Computed values

| formula | space group | functional | result |
|---|---|---|---|
| Rh$_{2}$Si$_{3}$Bi | Pm, #6 | r²SCAN | density 7.61 g/cm³; energy above competing phases 71 meV/atom; cohesive energy 5.03 eV/atom; states at Fermi level 0.24 per eV per atom |
| NiBaTeO$_{6}$ | P312, #149 | r2SCAN+U | density 5.40 g/cm³; energy above competing phases 14 meV/atom |
| Sc$_{3}$TmO$_{6}$ | C2, #5 | r²SCAN | density 5.35 g/cm³; energy above competing phases 14 meV/atom |
| Ge$_{3}$MoN$_{4}$ | C2, #5 | r²SCAN | density 5.68 g/cm³; energy above competing phases 35 meV/atom; cohesive energy 4.78 eV/atom; states at Fermi level 0.05 per eV per atom |
| NbMn2 | P63/mmc | r²SCAN | density 7.65 g/cm³; energy above competing phases -38 meV/atom; cohesive energy 4.35 eV/atom; states at Fermi level 0.78 per eV per atom |
| GaAgAu$_{2}$ | I$\bar{4}$, #82 | r²SCAN | density 13.49 g/cm³; energy above competing phases 39 meV/atom; cohesive energy 3.25 eV/atom; states at Fermi level 0.32 per eV per atom |
| MgCo2O3 | Immm | r2SCAN+U | density 5.51 g/cm³; energy above competing phases 0 meV/atom |
| V$_{2}$CuSe$_{4}$ | Fd$\bar{3}$m, #227 | r²SCAN | density 5.67 g/cm³; energy above competing phases 52 meV/atom; cohesive energy 4.11 eV/atom; states at Fermi level 0.61 per eV per atom |
| V$_{2}$MnN$_{3}$ | Amm2, #38 | PBEsol | density 6.60 g/cm³; energy above competing phases 64 meV/atom; states at Fermi level 0.02 per eV per atom |
| AlMg$_{2}$BO$_{4}$F$_{2}$ | Pnma, #62 | r²SCAN | density 3.48 g/cm³; energy above competing phases 55 meV/atom; cohesive energy 5.85 eV/atom |
| Au$_{3}$YO$_{6}$ | Pmmn, #59 | r²SCAN | density 9.12 g/cm³; energy above competing phases -22 meV/atom; cohesive energy 4.28 eV/atom |
| Fe5O8 | P21/c | r2SCAN+U | density 5.15 g/cm³; energy above competing phases 72 meV/atom |
| AlB | Cmcm, #63 | r²SCAN | density 3.17 g/cm³; energy above competing phases 189 meV/atom; cohesive energy 4.75 eV/atom; states at Fermi level 0.28 per eV per atom |
| ZrPtAg$_{2}$O$_{5}$ | Pnma, #62 | r²SCAN | density 8.24 g/cm³; energy above competing phases -6 meV/atom; cohesive energy 5.00 eV/atom |
| ZnGeSiO$_{5}$ | R3, #146 | r²SCAN | density 4.55 g/cm³; energy above competing phases 104 meV/atom; cohesive energy 5.16 eV/atom |
| Fe2BNS2 | Pma2, #28 | PBEsol | density 3.86 g/cm³; states at Fermi level 0.17 per eV per atom |